Calculated properties

Ca3 Ni1 Sr1 [No. 31] by r²SCAN+rVV10 => Re ε$_{r}$ at 633 nm wavelength -9.4, ε″(633 nm) 8.0
Hf2CuB2 [Cmmm] by r2SCAN => Re ε$_{r}$ at 633 nm wavelength 1.8, ε″(633 nm) 11
Ac4 B4 Br5 [No. 12] by r²SCAN+rVV10 => Re ε$_{r}$ at 633 nm wavelength 7.1, ε″(633 nm) 3.0
Sr3MgO [Pm-3m] by r²SCAN+rVV10 => Re ε$_{r}$ at 633 nm wavelength 0.58, ε″(633 nm) 8.0
Al2 La2 Zn15 [No. 166] by r2SCAN => Re ε$_{r}$ at 633 nm wavelength -4.8, ε″(633 nm) 44
Hf2 Nb2 Ta1 Ti4 [No. 2] by r2SCAN => Re ε$_{r}$ at 633 nm wavelength 1.6, ε″(633 nm) 31
Al1 Sc1 Zr2 [No. 63] by r2SCAN => Re ε$_{r}$ at 633 nm wavelength 0.32, ε″(633 nm) 22
NiAs-type PtSn [No. 194] by r2SCAN => Re ε$_{r}$ at 633 nm wavelength -8.3, ε″(633 nm) 12